Simulation summary

## cubic Sr2Pt3O9 (I23, #197), at 600 K
r2SCAN meta-GGA results
cubic-to-harmonic force ratio in percent at classical thermal displacements: 19
4ph percentage of the scattering rate of heat-carrying modes: 12
percentage contribution of tunneling to thermal conductivity: 14

## rhombohedral Rb4LaCe3S8 (R-3m, #166), at 600 K
r2SCAN+rVV10 results
lattice thermal conductivity (k_L): 1.7 W/mK
κ_L (isotopically pure): 1.7 W/mK
lattice thermal conductivity κ_L for 100 nm grains: 1.4 W/mK
lattice thermal diffusivity: 1.3 mm²/s
ρc_v: 1.37 MJ/(m³ K)
anharmonic phonon line width in % of frequency (heat-capacity-weighted average): 4.4

## cubic CuCo4AlSe8 (F-43m, #216)
r2SCAN meta-GGA results
remark: signs depend on the cell's orientation
piezoelectric constant d14: 1.4 pC/N

## orthorhombic BaCoOS (Cmcm, #63), Ba 3d core electrons, reference: barium, in space group 229
r2SCAN meta-GGA results
binding energy relative to the valence band maximum: 779.70 eV
core-level shift (CLS): -0.80 eV
initial-state term of the binding energy shift ΔE_B: -2.22 eV
screening contribution to ΔE_B: 1.42 eV